Simulation summary

crystal, symmetry, system, theory, remark, result
ordered Si0.5Sn0.5, #187, -, HSE06, -, "computed direct gap Eg,dir 0.697 eV"
Y4Si2N, I4/mmm, -, HISS, -, mean density of states in a window of roughly ±0.2 eV centred on EF 0.629 states/eV per atom
CuAgCdGeS2Te2, #1, -, HSE06, -, computed VBM–CBM gap 1.05 eV
Rb3TeH, #221, same cell size and shape as K3TeH, RS-DDH, -, "computed direct gap Eg,dir 4.410 eV"
Cs2TlVSe4, #121, 2 GPa, PBEsol, -, lowest zone-centre optic mode frequency (negative when imaginary) 34.59 cm⁻¹; one-third of the trace of the high-frequency dielectric tensor 6.801; zero-frequency electronic refractive index (directional average) 2.608
LiICl2, #166, -, HSE06, -, ρ_calc 2.178 g cm⁻³; average nearest-neighbor distance 2.300 Å; unit-cell edge length a 7.539 Å; cell length c 9.514 Å; ⟨d⟩ from the Li site to its 14 NNs 4.212 Å
Sr2NiCuAs2, #187, -, r2SCAN, -, volume 21.9 Å³/atom
Ca4MgSe5, #166, -, SevenNet-l3i5 (machine-learned potential), without LO-TO splitting, top zone-centre optical mode 256 cm⁻¹
Nb4MoAl, #123, -, r2SCAN, -, ρλ figure of merit for c-axis transport 22.47 10⁻¹⁶ Ω m²
GeAs2STe3, R3m, -, rev-vdW-DF2, -, E_form -0.15 eV per atom
TaNbVN3, #38, -, PBEsol+DMFT, -, maximum dynamically screened moment of a d shell in the paramagnetic state 0.072 μB; maximum short-time (τ = 0) d-shell moment 1.673 μB; ratio of the quasiparticle effective mass to the band mass 1.158
La5SbP4, Immm, -, HSE12s, -, mean density of states in a window of roughly ±0.2 eV centred on EF 0.063 states/eV per atom
Ti3Ir2NiAl3, #189, -, optPBE-vdW, -, volume 15.0 Å³/atom
Pb3Hf2TiO9, P3m1, -, PBEsol, without LO-TO splitting, top zone-centre optical mode 799 cm⁻¹
3R-TaS2, -, -, rVV10, -, mean density of states in a window of roughly ±0.2 eV centred on EF 0.819 states/eV per atom; ⟨vF⟩ 2.467 10⁵ m/s
Ba2BeN2, #139, uniaxial [100] strain of +1.5%, DD-RSH-CAM+SOC, -, computed VBM–CBM gap 2.02 eV